DFT results

| Crystal | Space group | Theory | Remark | Highest-frequency Γ mode without LO–TO splitting [cm⁻¹] |
|---|---|---|---|---|
| ScNbSi2 | Pmn21 | PET-OMat-S+D3(BJ) (machine-learned potential) | without LO-TO splitting | 428 |
| HfPt2Se5Te | Cm | PET-OMat-S (machine-learned potential) | doubtful: it relaxed to a cell whose proportions differ from the given one's by over 8%; without LO-TO splitting | 235 |
| MgScGaO4 | R3m | MACE-MPA-0 (machine-learned potential) | without LO-TO splitting | 618 |
| MoFeAl | I4mm | MACE-MPA-0 (machine-learned potential) | without LO-TO splitting | 279 |
| Bi4AsTe4Cl | C2/m | MACE-MPA-0+D3(BJ) (machine-learned potential) | without LO-TO splitting | 145 |
| HfGeO4 | Cmmm | MACE-MPA-0+D3(BJ) (machine-learned potential) | without LO-TO splitting | 781 |
| Zn2SiO4 | Pbam | MACE-MPA-0 (machine-learned potential) | without LO-TO splitting | 734 |
| AuCuSn8 | C222 | PET-MAD-S 1.6 (machine-learned potential) | without LO-TO splitting | 152 |